Calculated properties

Q: What does SCAN+rVV10 give for Pt3STe5 (R3)?
A: The mean atomic volume is 23.3 A^3/atom.

Q: What does PBEsol give for Zn4S2SeTe (Pm) (-0.8% uniaxial strain along [100]) (remark: doubtful)?
A: The ⟨ε∞⟩ is 7.132 and the mean long-wavelength refractive index is 2.671.

Task: estimate the SG4 result for Ba2MgPd (R3m).
Answer: mean atomic volume 39.1 A^3/atom

Q: What does PBEsol give for Nb3CuAu2Zn6 (Cmmm)?
A: The heat of formation is -0.14 eV/atom.